Ca₂Pd₅Zn₂In (No. 127); DFT (r2SCAN); states at the Fermi level 0.29 per eV per atom
V₅Fe₆Al (No. 71); DFT (r2SCAN); plasma frequency 3.34 eV; rms Fermi velocity 2.39 ×10⁵ m/s; resistivity times mean free path 12.4 ×10⁻¹⁶ Ω m²; lowest plasma frequency 2.84 eV; highest plasma frequency 3.76 eV; resistivity times mean free path along best axis 10.6 ×10⁻¹⁶ Ω m²
MgSnN (No. 12); r2SCAN+rVV10; theoretical band gap 0.00 eV
MgAl5 (Amm2); DFT (r2SCAN); width of hyperbolic range 0.00 eV; mean interband ε2 from 800 to 2500 nm 94
SrAlB₃O₆F₂ (No. 14); r2SCAN shifted to the HSE06 gap; refractive index at long wavelengths 1.54; electronic permittivity 2.38; refractive index at 589 nm 1.55; birefringence at long wavelengths 0.087; birefringence at 589 nm 0.090; Abbe number 86
Na₁₁Li₅Ba₁₄N₆ (No. 216); DFT (r2SCAN); states at the Fermi level per eV per atom of its element (Ba 5d) 0.42; states at the Fermi level per eV per atom of its element (N 2p) 0.11
AgAu₇Sn₂Sb₂ (No. 139); DFT (r2SCAN) (remark: metallic, and in good metals electrons carry most of the heat); bulk over shear modulus 4.34; longitudinal sound speed 2.96 km/s; transverse sound speed 1.24 km/s; mean sound speed 1.41 km/s; Debye temperature 148 K; minimum lattice thermal conductivity 0.38 W/(m K)
AgSb₅O₁₃ (No. 63); DFT (r2SCAN); volume 12.8 Å³ per atom
C8H5KO4 (Pca21); r2SCAN+SOC; valence spin splitting 0.00 meV; conduction spin splitting 0.00 meV
V₂WTe₆ (No. 12); r2SCAN+rVV10; mean Bader basin volume (V) 11.1 Å³; mean Bader basin volume (W) 17.1 Å³; mean Bader basin volume (Te) 32.5 Å³
Cs2Bi2PaTe6 (C2/m); r2SCAN+rVV10; electron effective mass 2.50 electron masses
Ti2PdCuGa2 (P-6m2); DFT (r2SCAN); mean Bader basin volume (Ti) 11.0 Å³; mean Bader basin volume (Pd) 19.8 Å³; mean Bader basin volume (Cu) 15.7 Å³; mean Bader basin volume (Ga) 16.1 Å³
MoO(P₂O₇) (No. 12); hybrid DFT (HSE06); theoretical least direct gap 2.72 eV; theoretical band gap with spin-orbit coupling 2.72 eV
Mn₃NiN antiperovskite; DFT (r2SCAN); colour CIELAB (L*) 76; colour CIELAB (a*) 0.00; colour CIELAB (b*) 1; colour CIELAB (C*) 1
Zr₂CoGa₃ (No. 8); DFT (r2SCAN); electrons per atom (filled shells, Zr 4d) 3.1; band centre from the Fermi level (filled shells, Zr 4d) -2.04 eV; electrons per atom (filled shells, Co 3d) 7.8; band centre from the Fermi level (filled shells, Co 3d) -1.93 eV; electrons per atom (filled shells, Ga 4s) 1.0; band centre from the Fermi level (filled shells, Ga 4s) -7.08 eV
WMoMn₂P₄ (No. 187); DFT (r2SCAN); interband ε2 (0.5 eV) 43; interband ε2 (0.75 eV) 39; interband ε2 (1 eV) 34; interband ε2 (1.25 eV) 23; interband ε2 (1.5 eV) 21; interband ε2 (2 eV) 22
BaPtAg₂In₄ (No. 166); DFT (r2SCAN); formation energy -0.37 eV per atom
YIrIn₅ (No. 123); DFT (r2SCAN); states at the Fermi level per eV per atom of its element (Y 4d) 0.40; states at the Fermi level per eV per atom of its element (Ir 5d) 0.34; states at the Fermi level per eV per atom of its element (In 5s) 0.052; states at the Fermi level per eV per atom of its element (In 5p) 0.21
Ti4MoC4N (R-3m); DFT (r2SCAN); volume 10.0 Å³ per atom
Sr2PdZn6 (P-3m1); DFT (r2SCAN); quadrupole coupling size (Zn) 8.05 MHz; highest NQR line (Zn) 2.24 MHz
BaRuIrGe₂ (No. 119); DFT (r2SCAN); permittivity at 633 nm (ε1) 5.3; permittivity at 633 nm (ε2) 13
Y₈GeSe₄S₃ (No. 166); hybrid DFT (HSE06); theoretical band gap 0.00 eV
SrYCuTe₂S (No. 63); r2SCAN+rVV10 shifted to the HSE06 gap; refractive index at 589 nm (along a) 3.25; refractive index at 589 nm (along b) 3.31; refractive index at 589 nm (along c) 3.06
Ca₂SiO₄ (No. 11); DFT (r2SCAN); elastic constant (C46) -13.0 GPa
CaMg₂Ag₂Sn₂ (No. 166); DFT (r2SCAN); mean Bader charge (Ca) 1.41 e; mean Bader charge (Mg) 1.53 e; mean Bader charge (Ag) -0.93 e; mean Bader charge (Sn) -1.30 e
ZrPtAu (No. 107); DFT (r2SCAN); field gradient Vzz (Zr) -0.58 ×10²¹ V/m²; field gradient's asymmetry (Zr) 0.00; quadrupole coupling size (Zr) 2.48 MHz; highest NQR line (Zr) 0.743 MHz
HfZrAuN (Cmcm); DFT (r2SCAN); mean Bader charge (Hf) 1.60 e; mean Bader charge (Zr) 1.72 e; mean Bader charge (Au) -1.31 e; mean Bader charge (N) -2.01 e
Rb₃Np₂PuTe₆ (No. 162); r2SCAN+rVV10; formation energy -1.41 eV per atom
Ba₂MgAu (No. 38); DFT (r2SCAN); states at Fermi level with spin-orbit coupling 0.70 per eV per atom
CsCr(AsO₄)₂ (No. 12); r2SCAN+U shifted to the HSE06 gap; theoretical onset above band gap 0.20 eV; onset of direct absorption at 10 per μm 1.51 eV; direct absorption at 589 nm 20 per μm; efficiency of an ideal solar cell 0.5 μm thick by direct absorption 27.0 %
Hf₃CoNi₂ (No. 123); DFT (r2SCAN); mean Bader basin volume (Hf) 14.2 Å³; mean Bader basin volume (Co) 17.4 Å³; mean Bader basin volume (Ni) 17.5 Å³
Zr₂CoIr (No. 38), 193Ir Mössbauer spectrum; DFT (r2SCAN); isomer shift against Ir metal (Ir) 2.28 mm/s